DFT results

We ran DFT (PBEsol) on orthorhombic CdCa$_{3}$O$_{4}$ [Cmmm] and found that its Γ-point frequency of the computational cell's topmost phonon branch is 469.2 1/cm.
When PtF2Br2 [Cmmm] is calculated with HSE06+D3(BJ), the mean atomic volume is 19 Å3/atom.
When In4PAsSb2 [Pmm2] (at 6 GPa) is calculated with r2SCAN meta-GGA, the theoretical min. direct gap is 0.517 eV.
When orthorhombic Cd$_{3}$MgS$_{2}$Te$_{2}$ [Amm2] is calculated with HSE12, the mean atomic volume is 29 Å3/atom.